| Formula | Space group | Case | Theory | Result |
|---|---|---|---|---|
| Ta2TiC3 | P-3m1 | (10-10) surface, 8.2 Å film | DFT (PBE) | WF 4.34 eV |
| AlGa3N2AsP | Cm | - | DFT-LDA | mean nearest-neighbour (NN) distance of phosphorus for a coordination number of 4 2.289 angstrom; mean nearest-neighbour (NN) distance of arsenic for a coordination number of 4 2.330 angstrom |